Relaxed structures from a DFT study of Cd on Si's site at the 90° Shockley partial in Si (Fd-3m)

They can include metastable forms and reference structures, such as a clean host or a free molecule. Learned potentials proposed many of the starting structures, and made any amorphous part.

The defect in the dipole's cell (CdSi575, charge -2), relaxed in r2SCAN:
576
Lattice="18.8602 -18.9094 0.0129 21.0645 18.9094 -0.0214 0 0 15.3992" pbc="T T T"
Si 19.644 -16.15 0.019
Si 21.83 -15.35 0.02
Si 15.064 -13.007 0.027
Si 21.737 -12.991 0.015
Si 17.283 -12.207 0.019
Si 23.921 -12.162 0.013
Si 17.264 -9.839 0.015
Si 23.9 -9.821 0.009
Si 19.487 -9.053 0.011
Si 19.519 -6.692 0.012
Si 26.129 -6.7 0.002
Si 8.259 -5.883 0.011
Si 15.07 -5.894 0.006
Si 21.745 -5.904 0.008
Si 28.342 -5.931 0.024
Si 28.39 -3.586 0.036
Si 15.168 -3.529 0.004
Si 21.85 -3.544 0.008
Si 3.68 -2.76 0.02
Si 17.441 -2.755 0.005
Si 24.082 -2.757 0
Si 17.738 -0.406 0.013
Si 1.081 0.394 0.03
Si 19.976 0.397 -0.005
Si 20.258 2.746 0.006
Si 7.341 2.79 0.002
Si 13.744 2.893 0.017
Si 22.507 3.54 0.006
Si 15.953 3.604 0.007
Si 29.38 5.816 0.031
Si 16.016 5.939 0.01
Si 22.62 5.899 0.004
Si 18.227 6.708 0.004
Si 24.867 6.671 0.008
Si 31.618 6.684 0.01
Si 24.896 9.039 0.004
Si 11.645 9.061 -0.008
Si 18.249 9.054 0.006
Si 13.85 9.826 0.027
Si 20.458 9.843 -0.001
Si 27.133 9.822 0.016
Si 20.424 12.198 -0.004
Si 27.104 12.199 0.002
Si 16.021 12.944 -0.008
Si 22.633 12.99 -0.005
Si 22.537 15.349 -0.007
Si 18.117 16.116 -0.013
Si 3.346 -0.4 0.081
Si 7.629 0.427 0.071
Si 29.294 3.409 0.061
Si 13.828 12.158 0.061
Si 30.602 -2.838 0.165
Si 13.348 0.612 0.263
Si 31.143 -0.592 0.687
Si 11.134 0.616 1.255
Si 33.367 -0.568 1.662
Si 11.719 -3.426 1.806
Si 10.579 2.867 1.76
Si 16.316 -16.151 1.941
Si 18.517 -15.355 1.945
Si 18.416 -12.995 1.94
Si 25.024 -12.959 1.923
Si 13.881 -12.226 1.94
Si 20.623 -12.203 1.937
Si 13.916 -9.849 1.931
Si 20.594 -9.847 1.934
Si 27.189 -9.819 1.908
Si 29.407 -9.093 1.927
Si 9.437 -9.042 1.944
Si 16.143 -9.043 1.941
Si 22.801 -9.05 1.935
Si 29.405 -6.774 1.935
Si 16.175 -6.674 1.942
Si 22.827 -6.702 1.933
Si 9.434 -6.64 1.931
Si 18.418 -5.898 1.938
Si 25.039 -5.925 1.926
Si 11.687 -5.826 1.87
Si 25.121 -3.579 1.928
Si 4.833 -3.538 1.949
Si 18.522 -3.538 1.941
Si 33.753 -2.867 1.93
Si 14.056 -2.701 1.909
Si 20.771 -2.749 1.931
Si 27.566 -0.475 1.885
Si 21.047 -0.399 1.914
Si 23.316 0.388 1.865
Si 37.703 0.393 1.913
Si 23.62 2.739 1.919
Si 4.078 2.761 1.934
Si 16.966 2.755 1.937
Cd 32.658 3.334 1.906
Si 19.192 3.544 1.934
Si 25.913 3.483 1.917
Si 6.228 3.607 1.905
Si 12.712 3.729 1.922
Si 19.299 5.899 1.93
Si 25.995 5.861 1.923
Si 32.714 5.891 1.919
Si 12.735 6.036 1.931
Si 14.95 6.738 1.935
Si 21.524 6.693 1.929
Si 8.342 6.768 1.862
Si 28.272 9.022 1.939
Si 14.954 9.065 1.947
Si 21.558 9.052 1.927
Si 17.154 9.846 1.93
Si 23.784 9.84 1.927
Si 17.117 12.188 1.929
Si 23.757 12.206 1.924
Si 19.313 12.978 1.923
Si 25.981 13.004 1.927
Si 19.217 15.325 1.916
Si 21.398 16.14 1.916
Si 21.075 18.5 1.925
Si 31.596 -6.002 2.023
Si 27.329 -2.816 1.957
Si 7.056 -2.706 1.956
Si 14.529 -0.374 2.009
Si 4.478 0.413 2.001
Si 16.747 0.401 1.961
Si 30.244 2.573 2.044
Si 28.26 6.621 1.961
Si 31.583 -3.677 2.093
Si 6.79 -0.34 2.107
Si 29.727 0.306 2.312
Si 11.233 -0.342 3.463
Si 34.29 0.349 3.699
Si 9.469 3.683 3.695
Si 15.058 -13.021 3.848
Si 26.089 -9.072 3.84
Si 12.776 -9.031 3.845
Si 12.792 -6.633 3.827
Si 24.07 -2.764 3.85
Si 10.658 -2.649 3.754
Si 24.286 -0.409 3.829
Si 36.573 -0.435 3.792
Si 1.101 0.401 3.845
Si 26.499 0.365 3.781
Si 13.686 2.782 3.828
Si 22.521 3.536 3.846
Si 22.632 5.9 3.849
Si 9.45 6.008 3.764
Si 24.88 6.677 3.845
Si 31.617 6.671 3.844
Si 24.914 9.054 3.846
Si 20.415 12.187 3.85
Si 27.148 12.247 3.848
Si 22.622 12.981 3.847
Si 22.519 15.338 3.841
Si 18.119 16.134 3.841
Si 19.65 -16.147 3.87
Si 21.833 -15.344 3.869
Si 21.732 -12.993 3.862
Si 17.278 -12.218 3.862
Si 23.924 -12.195 3.857
Si 10.537 -9.853 3.886
Si 17.264 -9.851 3.858
Si 23.891 -9.853 3.856
Si 19.487 -9.061 3.86
Si 19.52 -6.701 3.858
Si 26.093 -6.745 3.851
Si 28.308 -6.042 3.856
Si 15.054 -5.868 3.865
Si 21.743 -5.907 3.857
Si 8.323 -5.803 3.865
Si 28.329 -3.736 3.864
Si 21.846 -3.552 3.854
Si 34.819 -3.607 3.878
Si 15.127 -3.492 3.871
Si 8.308 -3.389 3.854
Si 3.655 -2.769 3.865
Si 17.42 -2.742 3.868
Si 3.333 -0.408 3.87
Si 17.723 -0.393 3.922
Si 13.43 0.425 3.901
Si 19.994 0.395 3.873
Si 20.271 2.747 3.855
Si 26.952 2.702 3.905
Si 34.06 2.683 3.898
Si 7.296 2.893 3.857
Si 36.235 3.516 3.867
Si 15.902 3.553 3.857
Si 29.372 5.808 3.91
Si 15.993 5.905 3.86
Si 18.209 6.686 3.853
Si 11.642 6.773 3.852
Si 18.238 9.036 3.851
Si 11.64 9.093 3.859
Si 13.857 9.818 3.878
Si 20.448 9.832 3.853
Si 27.155 9.854 3.855
Si 13.843 12.14 3.91
Si 16.021 12.961 3.862
Si 30.464 -2.871 4.028
Si 29.27 3.401 3.979
Si 7.703 0.602 4.124
Si 29.897 -0.624 4.524
Si 9.907 0.607 5.124
Si 27.689 -0.62 5.524
Si 10.447 2.851 5.627
Si 11.709 -3.434 5.74
Si 33.42 -0.439 5.705
Si 37.705 0.397 5.703
Si 8.355 6.747 5.714
Si 21.104 18.508 5.745
Si 16.342 -16.146 5.793
Si 18.539 -15.357 5.81
Si 18.415 -12.998 5.789
Si 25.022 -12.945 5.796
Si 13.94 -12.216 5.777
Si 20.621 -12.206 5.789
Si 20.59 -9.851 5.787
Si 13.913 -9.838 5.768
Si 27.195 -9.831 5.761
Si 16.148 -9.052 5.781
Si 22.797 -9.06 5.781
Si 29.4 -9.067 5.796
Si 9.425 -9.025 5.799
Si 16.179 -6.684 5.779
Si 22.818 -6.715 5.783
Si 29.398 -6.746 5.804
Si 9.428 -6.633 5.796
Si 31.602 -6.004 5.845
Si 18.423 -5.907 5.782
Si 25.028 -5.946 5.777
Si 11.68 -5.83 5.765
Si 4.818 -3.555 5.781
Si 25.089 -3.611 5.779
Si 18.53 -3.548 5.781
Si 27.297 -2.901 5.771
Si 20.779 -2.754 5.781
Si 33.703 -2.799 5.787
Si 7.026 -2.709 5.771
Si 14.017 -2.694 5.819
Si 21.059 -0.404 5.793
Si 4.316 0.407 5.821
Si 16.589 0.407 5.846
Si 23.295 0.399 5.777
Si 16.954 2.749 5.785
Si 4.08 2.772 5.783
Si 23.579 2.75 5.793
Si 19.188 3.537 5.777
Si 25.842 3.523 5.797
Si 32.895 3.485 5.79
Si 6.236 3.629 5.8
Si 12.658 3.583 5.753
Si 12.703 5.928 5.762
Si 19.297 5.896 5.777
Si 25.975 5.89 5.784
Si 32.785 5.867 5.759
Si 14.915 6.696 5.785
Si 21.525 6.684 5.775
Si 28.238 6.654 5.801
Si 14.937 9.035 5.8
Si 21.558 9.044 5.775
Si 28.262 9.044 5.789
Si 17.145 9.816 5.776
Si 23.784 9.829 5.773
Si 17.12 12.157 5.772
Si 23.752 12.194 5.769
Si 19.308 12.981 5.774
Si 25.974 12.989 5.771
Si 19.218 15.335 5.769
Si 21.404 16.143 5.768
Si 31.578 -3.684 5.899
Si 6.524 -0.374 5.883
Si 14.266 -0.333 5.947
Si 30.647 2.683 5.867
Si 31.233 0.37 6.161
Si 9.813 -0.373 7.31
Si 26.778 0.329 7.54
Si 10.407 -2.681 7.597
Si 24.454 -0.412 7.641
Si 34.514 0.375 7.594
Si 9.467 3.676 7.586
Si 9.441 5.998 7.641
Si 19.664 -16.148 7.728
Si 21.845 -15.346 7.726
Si 15.069 -13.002 7.712
Si 21.74 -12.989 7.713
Si 17.291 -12.207 7.716
Si 23.924 -12.16 7.712
Si 10.548 -9.869 7.714
Si 17.261 -9.84 7.712
Si 23.902 -9.819 7.709
Si 12.785 -9.057 7.696
Si 19.487 -9.054 7.712
Si 26.109 -9.038 7.686
Si 12.812 -6.671 7.675
Si 19.519 -6.693 7.712
Si 26.131 -6.698 7.701
Si 8.257 -5.875 7.717
Si 15.068 -5.899 7.706
Si 21.747 -5.903 7.709
Si 28.343 -5.931 7.724
Si 28.388 -3.586 7.732
Si 34.807 -3.637 7.686
Si 8.182 -3.505 7.702
Si 15.166 -3.532 7.705
Si 21.853 -3.544 7.709
Si 3.68 -2.76 7.721
Si 17.44 -2.757 7.706
Si 24.088 -2.755 7.702
Si 17.736 -0.408 7.714
Si 36.726 -0.408 7.659
Si 1.087 0.395 7.731
Si 19.974 0.396 7.697
Si 20.25 2.746 7.712
Si 27.028 2.692 7.665
Si 34.005 2.71 7.727
Si 7.344 2.791 7.699
Si 13.742 2.894 7.716
Si 29.347 3.423 7.736
Si 22.496 3.541 7.715
Si 36.227 3.54 7.699
Si 15.95 3.605 7.706
Si 29.368 5.823 7.718
Si 16.015 5.94 7.709
Si 22.618 5.899 7.706
Si 31.619 6.635 7.688
Si 11.646 6.739 7.683
Si 18.226 6.709 7.703
Si 24.865 6.675 7.709
Si 24.894 9.042 7.706
Si 11.645 9.061 7.692
Si 18.248 9.054 7.704
Si 13.85 9.825 7.726
Si 20.457 9.844 7.699
Si 27.131 9.822 7.715
Si 20.423 12.199 7.698
Si 27.104 12.199 7.703
Si 16.023 12.938 7.69
Si 22.631 12.991 7.695
Si 22.536 15.351 7.693
Si 18.104 16.135 7.687
Si 3.35 -0.4 7.782
Si 7.629 0.428 7.771
Si 13.828 12.158 7.76
Si 30.602 -2.853 7.859
Si 13.347 0.612 7.962
Si 31.142 -0.606 8.354
Si 11.133 0.617 8.954
Si 33.347 -0.604 9.357
Si 11.718 -3.426 9.506
Si 10.578 2.868 9.459
Si 16.326 -16.144 9.64
Si 18.53 -15.348 9.644
Si 18.424 -12.99 9.639
Si 25.026 -12.958 9.623
Si 13.898 -12.262 9.639
Si 20.63 -12.198 9.637
Si 13.891 -9.868 9.631
Si 20.599 -9.841 9.633
Si 27.19 -9.819 9.608
Si 16.131 -9.066 9.64
Si 29.407 -9.095 9.627
Si 9.435 -9.047 9.644
Si 22.807 -9.042 9.635
Si 29.404 -6.775 9.635
Si 16.166 -6.689 9.641
Si 22.837 -6.692 9.633
Si 9.434 -6.64 9.631
Si 18.412 -5.909 9.638
Si 25.052 -5.909 9.626
Si 11.686 -5.826 9.57
Si 25.144 -3.557 9.628
Si 4.834 -3.538 9.649
Si 18.518 -3.545 9.641
Si 33.75 -2.896 9.629
Si 20.769 -2.753 9.631
Si 14.055 -2.702 9.608
Si 21.046 -0.402 9.614
Si 27.617 -0.427 9.587
Si 23.319 0.387 9.565
Si 37.708 0.401 9.613
Si 23.622 2.737 9.619
Si 4.093 2.763 9.634
Si 16.958 2.755 9.637
Si 32.741 3.381 9.631
Si 19.181 3.546 9.634
Si 25.921 3.484 9.617
Si 6.24 3.61 9.605
Si 12.711 3.729 9.621
Si 32.719 5.798 9.622
Si 19.296 5.9 9.629
Si 25.994 5.863 9.622
Si 12.734 6.036 9.631
Si 14.949 6.738 9.635
Si 21.521 6.694 9.628
Si 8.343 6.769 9.562
Si 28.27 9.021 9.639
Si 14.954 9.065 9.647
Si 21.556 9.053 9.627
Si 17.154 9.844 9.63
Si 23.781 9.843 9.626
Si 17.118 12.185 9.628
Si 23.755 12.208 9.624
Si 19.31 12.986 9.622
Si 25.98 13.004 9.627
Si 19.208 15.338 9.614
Si 21.395 16.141 9.615
Si 21.081 18.501 9.625
Si 31.596 -6.008 9.723
Si 27.361 -2.785 9.659
Si 7.054 -2.699 9.656
Si 14.528 -0.374 9.709
Si 4.482 0.415 9.7
Si 16.744 0.401 9.661
Si 30.387 2.648 9.735
Si 28.259 6.619 9.662
Si 31.575 -3.683 9.795
Si 6.791 -0.336 9.807
Si 29.817 0.337 10.026
Si 11.233 -0.342 11.162
Si 34.247 0.337 11.377
Si 9.471 3.683 11.396
Si 26.092 -9.068 11.54
Si 12.776 -9.037 11.55
Si 12.791 -6.636 11.526
Si 8.307 -3.383 11.55
Si 24.077 -2.76 11.549
Si 10.657 -2.647 11.453
Si 24.297 -0.406 11.525
Si 36.565 -0.415 11.486
Si 1.109 0.402 11.543
Si 26.516 0.369 11.478
Si 20.264 2.746 11.55
Si 33.98 2.708 11.515
Si 13.683 2.782 11.528
Si 22.512 3.537 11.538
Si 36.215 3.523 11.538
Si 22.63 5.901 11.546
Si 9.45 6.008 11.464
Si 24.879 6.679 11.544
Si 24.911 9.055 11.544
Si 20.414 12.188 11.546
Si 27.147 12.247 11.546
Si 22.621 12.982 11.546
Si 22.519 15.338 11.54
Si 18.107 16.145 11.539
Si 19.67 -16.145 11.559
Si 21.848 -15.34 11.563
Si 15.063 -13.017 11.563
Si 21.736 -12.99 11.563
Si 17.287 -12.218 11.563
Si 23.927 -12.192 11.557
Si 10.546 -9.875 11.568
Si 17.262 -9.852 11.56
Si 23.893 -9.849 11.555
Si 19.487 -9.062 11.559
Si 19.521 -6.702 11.557
Si 26.097 -6.741 11.551
Si 28.311 -6.038 11.556
Si 15.052 -5.873 11.564
Si 21.746 -5.906 11.556
Si 8.319 -5.795 11.559
Si 28.335 -3.73 11.566
Si 21.85 -3.551 11.552
Si 34.817 -3.617 11.579
Si 15.126 -3.495 11.57
Si 3.655 -2.77 11.563
Si 17.419 -2.744 11.566
Si 3.338 -0.408 11.567
Si 17.721 -0.395 11.62
Si 13.429 0.425 11.6
Si 19.991 0.394 11.57
Si 26.99 2.698 11.582
Si 7.3 2.893 11.559
Si 15.898 3.554 11.559
Si 29.363 5.814 11.622
Si 15.992 5.905 11.56
Si 31.618 6.626 11.568
Si 18.208 6.687 11.554
Si 11.642 6.772 11.552
Si 18.237 9.036 11.552
Si 11.64 9.092 11.56
Si 13.857 9.816 11.579
Si 20.446 9.833 11.551
Si 27.153 9.853 11.556
Si 13.842 12.139 11.613
Si 16.022 12.952 11.562
Si 30.468 -2.866 11.734
Si 29.339 3.413 11.698
Si 7.703 0.602 11.824
Si 29.916 -0.611 12.245
Si 9.907 0.607 12.824
Si 27.694 -0.614 13.228
Si 10.447 2.85 13.329
Si 11.709 -3.434 13.438
Si 33.419 -0.453 13.406
Si 37.707 0.395 13.403
Si 8.356 6.747 13.414
Si 21.107 18.507 13.438
Si 16.343 -16.147 13.478
Si 18.539 -15.356 13.476
Si 18.415 -12.997 13.492
Si 25.022 -12.945 13.496
Si 13.942 -12.215 13.491
Si 20.622 -12.206 13.489
Si 20.59 -9.851 13.486
Si 13.914 -9.837 13.475
Si 27.195 -9.831 13.46
Si 16.149 -9.052 13.484
Si 22.797 -9.059 13.48
Si 29.4 -9.068 13.495
Si 9.423 -9.024 13.48
Si 16.179 -6.684 13.479
Si 22.819 -6.713 13.482
Si 29.397 -6.747 13.504
Si 9.427 -6.632 13.476
Si 31.6 -6.004 13.547
Si 18.423 -5.907 13.481
Si 25.029 -5.944 13.476
Si 11.68 -5.831 13.463
Si 4.818 -3.555 13.479
Si 25.092 -3.608 13.479
Si 18.53 -3.549 13.479
Si 27.302 -2.898 13.473
Si 20.779 -2.754 13.478
Si 33.702 -2.807 13.481
Si 7.026 -2.709 13.47
Si 14.016 -2.694 13.518
Si 21.059 -0.404 13.488
Si 4.317 0.407 13.521
Si 16.588 0.407 13.544
Si 23.296 0.399 13.469
Si 16.954 2.749 13.484
Si 4.081 2.772 13.483
Si 23.581 2.75 13.47
Si 19.188 3.537 13.476
Si 25.847 3.521 13.47
Si 32.905 3.488 13.482
Si 6.237 3.629 13.501
Si 12.658 3.583 13.455
Si 12.703 5.928 13.463
Si 19.296 5.896 13.477
Si 25.976 5.888 13.478
Si 32.787 5.868 13.494
Si 14.915 6.695 13.485
Si 21.525 6.684 13.473
Si 28.238 6.653 13.522
Si 14.937 9.035 13.501
Si 21.557 9.044 13.473
Si 28.261 9.043 13.487
Si 17.145 9.816 13.478
Si 23.784 9.829 13.473
Si 17.12 12.157 13.475
Si 23.752 12.194 13.468
Si 19.308 12.979 13.469
Si 25.973 12.989 13.47
Si 19.219 15.334 13.461
Si 21.405 16.143 13.465
Si 31.575 -3.683 13.607
Si 6.524 -0.374 13.583
Si 14.266 -0.334 13.646
Si 30.658 2.685 13.618
Si 31.243 0.373 13.894
Si 9.813 -0.374 15.01
Si 26.762 0.329 15.24
Si 10.407 -2.682 15.297
Si 24.445 -0.413 15.336
Si 34.553 0.353 15.261
Si 26.998 2.696 15.345
Si 34.097 2.664 15.345
Si 9.465 3.675 15.287
Si 9.442 5.998 15.341
Si 10.536 -9.844 15.393
Si 12.784 -9.052 15.401
Si 26.107 -9.039 15.386
Si 12.814 -6.669 15.374
Si 34.809 -3.631 15.39
Si 8.183 -3.511 15.398
Si 36.742 -0.439 15.353
Si 36.252 3.532 15.37
Si 11.646 6.739 15.383
